Calculated properties

amorphous Ga-Zn oxide (Ga:Zn = 1:1), H atom (neighbours Ga at 1.66 Å (which has 3 O), Ga at 1.83 Å (3 O); nearest O at 2.61 and 2.65 Å) at an O vacancy holding one H (charge 0; as H on metal; the missing O was bonded to 3 Ga; nearest metals Ga at 1.6 Å, Ga at 2.0 Å, Ga at 2.1 Å, Zn at 3.2 Å and Zn at 3.3 Å) by r2SCAN (remark: not checked against measurements; a learned potential made the glass; it may ionize in a larger cell; this form is never the stable one in HSE06) → isotropic ¹H hyperfine coupling 121 MHz, principal ¹H hyperfine value (smallest in size) 108 MHz, principal ¹H hyperfine value (middle in size) 110 MHz, principal ¹H hyperfine value (largest in size) 145 MHz
amorphous oxide of In and Zn in the atomic ratio 5:1, In atom (neighbours O at 2.06, 2.10, 2.11, 2.15 and 2.22 Å; nearest metal In at 3.14 Å; 2.58 Å from the defect) at interstitial H (charge +1; as a hydroxyl; nearest metals In at 2.6 Å, In at 2.6 Å, In at 2.6 Å, In at 2.8 Å and In at 3.4 Å) by r2SCAN (remark: not checked against measurements; a learned potential made the glass; without the cell's charged background, about 0.2 eV higher per unit of positive charge; with the core hole its sign may differ) → initial-state In 1s binding-energy shift (relative to its element's mean in the defect-free film) -0.14 eV, initial-state In 1s binding-energy shift (relative to the same atom without the defect) 0.41 eV
fluorinated α-phase Al2O3(0001) with 15.3 F per square nanometre, ligand transfer F* + Zn(C2H5)2 → C2H5* + ZnF(C2H5), which hands C2H5 to a top Al atom (originally bonded to 3 O and 3 F), A = 1.37 nm² per surface cell by HSE06-D3(BJ)//r2SCAN+rVV10 (remark: r2SCAN+rVV10 missed its lab check on barriers) → activation barrier (from the adsorbed state) 1.81 eV, transition-state energy (relative to the separated reactants) 1.29 eV, reverse barrier (from the adsorbed products) 0.30 eV, overall barrier (largest rise from any state to a later one, desorption included) 2.35 eV
near-interface Si dangling bond (back bonds: 2 Si, 1 O) in HfSiO4 on Si(001), 0.7 Å into the Si from interface 1, the upper (001) face of Si against HfSiO4, total charge +1, reaction: Si-H → bare Si + H in a nearby bond by HSE06 (remark: one path at one site in one model; this method missed its lab check) → reverse barrier 0.79 eV
cubic ZrC (#225), Co impurity, rich limits from the elemental reference phases or the onset of spontaneous vacancy formation, neglecting secondary compound phases by optB86b-vdW on r2SCAN geometries (remark: not checked against measurements) → equilibrium activation energy of diffusion as an interstitial, from its most stable site (Zr-rich) 2.46 eV, equilibrium activation energy of diffusion as an interstitial, from its most stable site (C-rich) 2.09 eV
hexagonal MoC (#187), Ir atom occupying a Mo lattice site by optB86b-vdW on r2SCAN geometries (remark: not checked against measurements) → solution energy (against bulk Ir and bulk Mo) 1.54 eV
N_O near the a-HfO2/a-SiO2 interface, a-HfO2 side, 0.7 Å from interface 1, local coordination 1 Hf + 1 Si by TASK (remark: one site in one model; the same calculation in HSE06 missed its lab check) → effective correlation energy U (charge 0) -0.01 eV
rock salt ZnO with Li on 16.7% of the cation sites and Sc on 16.7% of the cation sites, stress-free, one quasi-random Zn32Li8Sc8O48 cell by PBEsol (remark: not checked against measurements) → lattice constant a 4.273 Å
heavily doped GaSb (F-43m) with 1.56% substitution of Sb by Ge ([Ge] = 2.7×10²⁰ cm⁻³), neutral dopants in a periodic supercell, lattice constants fixed at the undoped r2SCAN+rVV10 values, without SOC by TASK on r2SCAN geometries (remark: the same calculation in HSE06 missed its lab check) → calculated change in the band gap on doping (between the host-like band edges) -0.028 eV
4H-SiC (P63mc), Si on C's site next to interstitial C, 4H polytype, charge +1, spin 1/2, on the quasi-cubic site of C, about Cs symmetry by HSE06 (remark: this charge is never the stable one) → net spin on all the C atoms 0.76 electrons, net spin on all the Si atoms 0.24 electrons
InGaZnO4 (amorphous), reaction Ga-O + NH3 → Ga-NH2 + H-O of one molecule with one Ga-O bond, at one 1.85 Å bond picked for a low product, with the attacked Ga bonded to 5 O, and the leaving O to 1 Ga and 2 In at angles of 97° and 150° to the bond, in the product by r2SCAN+rVV10 (remark: a learned potential made the glass; other bonds change too; the attacked bond doesn't fully break) → distance from the attacked Ga to the leaving O 2.00 Å, distance from the attacked Ga to the molecule's N 2.02 Å, distance from the molecule's N to the transferred H 3.85 Å, distance from the leaving O to the transferred H 0.98 Å
tetragonal CuAl2 (#140), (101)-oriented surface, C16 structure, 18.7 Å slab, Al-terminated on both sides, cleaved at the 1.20 Å interlayer spacing, relaxed in a 1×1 cell, topmost Al atom by r2SCAN → outward displacement from the bulk site -0.14 Å, lateral displacement from the bulk site 0.55 Å, Bader charge 1.00 e, shortest Al-Cu distance 2.436 Å
amorphous oxide of In and Ga in the atomic ratio 1:2, Ga atom (bonded to 5 O; 3.50 Å from the defect) at an O vacancy (charge +2; the missing O was bonded to 3 Ga; nearest metals Ga at 1.9 Å, Ga at 2.2 Å, Ga at 2.6 Å, In at 2.8 Å and Ga at 3.1 Å) by LAK on r2SCAN geometries (remark: such values missed their lab check; a learned potential made the glass; includes a lasting rearrangement of the glass) → quadrupole coupling C_Q of ⁷¹Ga 16.6 MHz
Ge(110):H (1 H per top Ge), etch step (*Ge)(*GeH)2Ge(NH2) + HCl(g) → (*Ge)(*GeH)GeCl(NH2) + *GeH2 (HCl breaking the Ge-Ge chain bond), 1.36 nm² slab model by transition-state theory on RPBE//r2SCAN+rVV10 (remark: r2SCAN+rVV10 missed its lab check on barriers; a higher saddle may lie on the way; a proton is already shared or passed in the adsorbed state) → log10 of the rate constant of crossing the barrier in s⁻¹ (from the adsorbed state, 25 °C) -19.2
monoclinic HfO2, F interstitial adjacent to a Nb atom occupying a Hf lattice site, charge -2, spin 1, about C1 symmetry, nucleus: O with 2 Hf at 2.00 to 2.01 Å and 1 Nb at 2.09 Å, 2.09 Å from the atom with the most spin by HSE06 → isotropic ¹⁷O hyperfine coupling a 3.35 MHz, axial ¹⁷O hyperfine coupling b (A∥ = a + 2b) 1.39 MHz, net spin on the atom (in its Voronoi cell) 0.066 electrons, net s spin on the atom (in its PAW sphere) -0.001 electrons, net p spin on the atom (in its PAW sphere) 0.009 electrons
CH3CH2OH(ads) on Cl-precovered Mo(110) with an Cl areal density of 8.9 × 10^14 cm⁻², lateral cell area: 1.12 nm² by r2SCAN+rVV10//rev-vdW-DF2 (remark: the same calculation in rev-vdW-DF2 missed its lab check on clean surfaces; it binds differently on the clean surface) → change in adsorption energy from the clean surface (positive if weaker) 0.76 eV
amorphous GaF3, reaction Ga* + 3 F* + 2 H(Me2amd)(g) → Ga vacancy + GaF(Me2amd)2(g) + 2 HF(g) (Me2amd = N,N'-dimethylacetamidinate) at a top Ga atom (originally bonded to 5 F), 1.39 nm² cell by r2SCAN+rVV10 (remark: this method missed its lab check on which materials etch; one site of one small amorphous model) → overall reaction energy per atom removed 2.63 eV
amorphous 4:1:1 indium-gallium-zinc oxide, In atom (bonded to 5 O at 2.04 to 2.43 Å), defect-free quenched configuration #6 by r2SCAN with semicore states (remark: such values missed their lab check, which had only other elements; a learned potential made the glass) → quadrupole coupling C_Q of ¹¹⁵In -322 MHz
amorphous oxide of In and Ga in the atomic ratio 1:1, In atom (bonded to 6 O; to 5 O without the defect; 3.46 Å from the defect) at an O vacancy (charge 0; the missing O was bonded to 1 In and 2 Ga; nearest metals In at 1.3 Å, Ga at 1.6 Å, In at 3.5 Å, Ga at 3.5 Å and Ga at 3.5 Å) by r2SCAN (remark: such values missed their lab check, which had only other elements; a learned potential made the glass; includes a lasting rearrangement of the glass) → quadrupole coupling C_Q of ¹¹⁵In 257 MHz, field-gradient asymmetry η 0.76
CpZr(NMe2)3 adsorbed on clean W(110), 0.88 intact molecules per nm² by r2SCAN+rVV10 (remark: partly dissociated, with a bond stretched by over 18%) → deformation energy of the adsorbate 6.02 eV, interaction energy of the deformed adsorbate and surface -10.57 eV
amorphous 1:1:4 indium-gallium-zinc oxide, O atom (of those within 4 Å) whose 1s level changes most at an O vacancy (charge 0) by LAK ΔSCF on r2SCAN geometries (remark: not checked against measurements; a learned potential made the glass; some sites may ionize in a larger cell; some sites include a lasting rearrangement of the glass) → core-level O 1s binding-energy shift (relative to its element's mean in the defect-free film, mean over 25 sites) 0.00 eV, core-level O 1s binding-energy shift (relative to its element's mean in the defect-free film, lowest of 25 sites) -0.62 eV, core-level O 1s binding-energy shift (relative to its element's mean in the defect-free film, highest of 25 sites) 0.73 eV, scatter (1σ) of the core-level O 1s binding-energy shift (over 25 sites) 0.35 eV, core-level O 1s binding-energy shift (relative to its element's mean in the defect-free film, mean over the 5 sites where it's bonded to 1 Ga and 3 Zn) 0.12 eV, core-level O 1s binding-energy shift (relative to its element's mean in the defect-free film, mean over the 3 sites where it's bonded to 2 In and 2 Zn) 0.24 eV
otherwise clean Si(001)-2×1, band of the C-H stretch of CH bonded to three Si (one mode per cell) at the reacting site before the step Cl* + H* → HCl(g) (at neighbouring atoms of two dimers in one row (Si-Cl and C-H)), 2.4 nm² cell by r2SCAN+rVV10 (remark: not checked against measurements) → infrared intensity (per cell, field normal to the surface) 0.2 km/mol
MgZnSe2 (P-4m2), interstitial W, an ordered alloy by DD-RSH-CAM (remark: a lower state may be missing; a charge may not be stable; a further charge may be stable; this method missed its lab check) → lowest stable charge -1 e
In3AlAs4 (P-43m), Mn on In's site, an ordered alloy by r2SCAN+rVV10 with HSE06 band edges (remark: this method missed its lab check) → highest stable charge 0.00 e, lowest stable charge -1 e